DFT results

crystal, system, functional, remark, result
bare TiN(100) surface, "reaction C2H5S* → C2H5* + S* at a full inhibitor layer of diethyl sulfide (bound by Et2S → C2H5S* + C2H5*; 2.2 per nm²), A = 1.78 nm² per cell", rev-vdW-DF2//r²SCAN+rVV10, r2SCAN+rVV10 missed its lab check on layers' densities and losses; the reference surface relaxed to a lower form, energy barrier 1.70 eV
amorphous Al2O3 with 7.2 OH per nm², "reaction O-H* + Hf(NMe2)4 → O-Hf(NMe2)3* + HNMe2 (Hf(NMe2)4 = tetrakis(dimethylamido)hafnium) at a full inhibitor layer of bis(dimethylamino)dimethylsilane (bound by SiMe2(NMe2)2 + H* → SiC4H12N* + C2H7N; 1.8 per nm²), 1.11 nm² cell", HSE06-D3(BJ)//r²SCAN+rVV10, not checked against measurements; one patch of a glass that a learned potential made; the slab has a lower form; the top may be a constrained point on the way into the layer, TS energy relative to separated reactants -0.28 eV
amorphous SiO2 with 4.1×10¹⁴ OH/cm², "reaction O-[C3H9Si]* + Si(OH)(OtBu)3 → O-Si(OtBu)3* + [C3H9Si]OH (Si(OH)(OtBu)3 = tris(tert-butoxy)(hydroxy)silane) at a full inhibitor layer of (dimethylamino)trimethylsilane (bound by SiMe3(NMe2) + H* → SiC3H9* + C2H7N; 2.8 per nm²), 1.45 nm² supercell, gas pressure 10 Pa", transition-state theory on rev-vdW-DF2//r²SCAN+rVV10, "not checked against measurements; from a constrained structure, not a true saddle; one patch of a glass that a learned potential made; the slab has a lower form; with estimated vibrations", "lg(k/s⁻¹) for the reaction starting from the adsorbed state, 250 °C -22.5"
m-HfO2(-111) with surface hydroxyls present as bridging OH (2.3 nm⁻²) and terminal OH (2.3 nm⁻²), "reaction O-H* + Ru(dmbd)(CO)3 → O-Ru(CO)3(dmbd·H)* (Ru(dmbd)(CO)3 = tricarbonyl(2,3-dimethylbutadiene)ruthenium), 1.31 nm² supercell, gas pressure 10 Pa", transition-state theory on HSE06-D3(BJ)//r²SCAN+rVV10, r2SCAN+rVV10 missed its lab check on sticking probabilities; a lower path may exist; with estimated vibrations, "lg(k/s⁻¹) for the reaction starting from the adsorbed state, 250 °C -5.7"
bare tungsten(110), "reaction Ru(tmm)(CO)3 → C7H5O3Ru* + H* (by C-H scission; Ru(tmm)(CO)3 = tricarbonyl(trimethylenemethane)ruthenium) at a full inhibitor layer of aniline (bound by aniline → C6H6N* + ½ H2; 2.7 per nm²), A = 1.48 nm² per cell", r²SCAN+rVV10, not checked against measurements, adsorbed-product state energy with respect to the isolated reactants 0.26 eV
bare C54 TiSi2(001) surface, "reaction Si-[C3H9Si]* + Hf(NMe2)4 → Si-Hf(NMe2)3* + [C3H9Si]NMe2* (Hf(NMe2)4 = tetrakis(dimethylamido)hafnium) at a full inhibitor layer of (dimethylamino)trimethylsilane (bound by SiMe3(NMe2) → SiC3H9* + C2H6N*; 1.3 per nm²), 1.57 nm² supercell, gas pressure 10 Pa", transition-state theory on rev-vdW-DF2//r²SCAN+rVV10, not checked against measurements; the slab has a lower form; with estimated vibrations, "log10 of net reaction events per site per second at 150 °C, disregarding competing reactions -23.3; log10 of net reaction events per site per second at 250 °C, disregarding competing reactions -20.2; log10 of net reaction events per site per second at 350 °C, disregarding competing reactions -18.4"
"amorphous WO3 with 4.1 OH per nm² (a model of tungsten's native oxide), carrying the product of Mo(PhEt)2 → Mo(PhEt)* + PhEt", "H2 adsorbed, 1.46 nm² supercell, gas pressure 10 Pa", transition-state theory on HSE06-D3(BJ)//r²SCAN+rVV10, not checked against measurements; one patch of a glass that a learned potential made; the precursor's own reaction is doubtful, "log10 of the equilibrium fractional coverage of the molecular (non-dissociated) precursor state at 250 °C, ignoring its reactions -7.6"
bare copper(111), "(1-ethyl-1,4-cyclohexadiene)(ethylbenzene)ruthenium adsorbed, A = 1.48 nm² per cell", RPBE//r²SCAN+rVV10, not checked against measurements, "adsorption energy of the intact molecule, negative when bound 0.67 eV"
bare ruthenium(0001), "reaction TiBr4 → TiBr3* + Br* at a full inhibitor layer of (dimethylamino)trimethylsilane (bound by SiMe3(NMe2) → SiC5H14N* + ½ H2; 1.9 per nm²), A = 1.57 nm² per cell", r²SCAN+rVV10, "not checked against measurements; the inhibitors move aside, over an unknown barrier", adsorbed-product state energy with respect to the isolated reactants -2.81 eV
bare Mo(110), "Si(NCO)4 adsorbed on a full inhibitor layer of aniline (bound by aniline → C6H6N* + ½ H2; 2.6 per nm²), 1.54 nm² cell, gas at 10 Pa", transition-state theory on r²SCAN+rVV10, not checked against measurements; with estimated vibrations, "log10 of the equilibrium fractional coverage of the molecular (non-dissociated) precursor state at 250 °C, ignoring its reactions -7.1"
"hydroxylated hexagonal La2O3(0001), with 10.0 OH per nm²", "reaction Ru(tmm)(CO)3 → Ru(tmm)(CO)2* + CO (Ru(tmm)(CO)3 = tricarbonyl(trimethylenemethane)ruthenium), 1.20 nm² cell", optB88-vdW//r²SCAN+rVV10, "not checked against measurements; other bonds change too; the slab has a lower form; the surface has many forms, and lower ones may exist", adsorbed-product state energy with respect to the isolated reactants 0.48 eV; E(separated products) − E(separated reactants) 0.67 eV; ΔE_des (gaseous product) 0.19 eV
w-CoO(0001) with a bridging OH density of 5.7 × 10¹⁴ cm⁻² (Co native oxide model), "reaction O-H* + Mo(C6H6)2 → O-Mo(C6H6)(C6H6·H)*, A = 1.40 nm² per cell", r²SCAN+rVV10, this method missed its lab check on barriers; a lower path may exist; a structure isn't fully relaxed, TS energy relative to separated reactants 0.82 eV
"(0001) face of AlN with NH2 on three quarters of the surface aluminum atoms and NH3 on the remainder, after MoOCl4 converts one N-H* site to N-MoOCl3* with loss of HCl", "reaction MoOCl3* + H2 → MoHOCl2* + HCl, A = 1.00 nm² per cell", ωB97M-V//r²SCAN+rVV10, not checked against measurements; the polar slab has an unscreened field; the precursor's own reaction is doubtful, adsorbed-product state energy with respect to the isolated reactants 0.42 eV; E(separated products) − E(separated reactants) 0.68 eV; ΔE_des (gaseous product) 0.27 eV
"Cl/NH-terminated β-Si3N4(0001) (6.0 Cl nm⁻², 6.0 NH nm⁻²)", "HfCl4 adsorbed, A = 1.50 nm² per cell", transition-state theory on optB88-vdW//r²SCAN+rVV10, not checked against measurements, log10 of the first-order rate constant for molecular desorption in s⁻¹ at 150 °C 12.2; log10 of the first-order rate constant for molecular desorption in s⁻¹ at 250 °C 13.0
"amorphous MoO3 with 4.1 OH per nm² (a model of molybdenum's native oxide), carrying the product of O-H* + Ru(EtCp)(dmpd) → O-Ru(EtCp)* + Hdmpd", "reaction Ru(EtCp)* + H2 → RuH(EtCp)* + H* (with that H on an atom that held the fragment), 1.46 nm² supercell, gas pressure 10 Pa", transition-state theory on optB88-vdW//r²SCAN+rVV10, "not checked against measurements; from a constrained structure, not a true saddle; one patch of a glass that a learned potential made; the precursor's own reaction is doubtful; the product can fall back, so it assumes a further step that takes 1 s; with estimated vibrations", "log10 of net reaction events per site per second at 150 °C, disregarding competing reactions -10.3; log10 of net reaction events per site per second at 250 °C, disregarding competing reactions -10.3; log10 of net reaction events per site per second at 350 °C, disregarding competing reactions -10.3; log10 of net reaction events per site per second at 450 °C, disregarding competing reactions -10.3"
"disordered RuO2 layer on Ru(0001), with 3.8 OH per nm² (a model of ruthenium's native oxide)", "reaction C3H9OSi* + H2 → C3H10OSi + H* at a full inhibitor layer of (dimethylamino)trimethylsilane (bound by SiMe3(NMe2) + H* → SiC3H9* + C2H7N; 2.5 per nm²), 1.57 nm² supercell, gas pressure 10 Pa", transition-state theory on rev-vdW-DF2//r²SCAN+rVV10, r2SCAN+rVV10 missed its lab check on layers' densities and losses; an unconfirmed saddle; its electronic state is in doubt; one patch of a glass that a learned potential made; the loss may only thin the layer; the saddle covers only part of the step; the top comes before the co-reactant splits; with estimated vibrations, "log10 of net reaction events per site per second at 150 °C, disregarding competing reactions -1.0; log10 of net reaction events per site per second at 250 °C, disregarding competing reactions -0.1; log10 of net reaction events per site per second at 350 °C, disregarding competing reactions 0.6; log10 of net reaction events per site per second at 450 °C, disregarding competing reactions 1.1"
hydroxylated monoclinic ZrO2 (-111) surface with a bridging OH density of 4.5 nm⁻², "reaction O-H* + Zr(NMe2)4 → O-Zr(NMe2)3* + HNMe2 (Zr(NMe2)4 = tetrakis(dimethylamido)zirconium) at a full inhibitor layer of aniline (bound by aniline + OH* → C6H6N* + H2O; 2.3 per nm²), less one molecule per cell,, 1.33 nm² supercell, gas pressure 10 Pa", transition-state theory on optB88-vdW//r²SCAN+rVV10, not checked against measurements; other bonds change too; with estimated vibrations, log10(k_rev/s⁻¹) at 250 °C 11.8; log10 of the reaction probability per impingement at T = 250 °C 0.0
bare β-Mo2N(001), "tetrakis(dimethylamido)hafnium adsorbed, A = 1.44 nm² per cell", r²SCAN+rVV10, r2SCAN+rVV10's magnetism here may be an artefact; the slab has a lower form, change in the cell's dipole moment on adsorption (positive if its positive end points outward) 0.69 e Å; adsorbate-induced work function shift -0.87 eV; zero-point energy (ZPE) contribution to the adsorption energy 0.09 eV; molar entropy of adsorption (harmonic) at 250 °C and 1 bar -302 J/(mol K)
bare cobalt(0001), "reaction CoCp(CO)2 → Co(CO)2* + C5H5* (CoCp(CO)2 = dicarbonyl(cyclopentadienyl)cobalt) at a full inhibitor layer of (dimethylamino)trimethylsilane (bound by SiMe3(NMe2) → SiC5H14N* + ½ H2; 2.0 per nm²), less one molecule per cell,, A = 1.47 nm² per cell", optB88-vdW//r²SCAN+rVV10, "not checked against measurements; from a constrained structure, not a true saddle; other bonds change too", "TS energy relative to separated reactants -1.55 eV; activation energy from the adsorbed state 1.17 eV; inhibitor-induced shift in transition-state energy (inhibited minus uninhibited surface, each at its best site) 0.53 eV"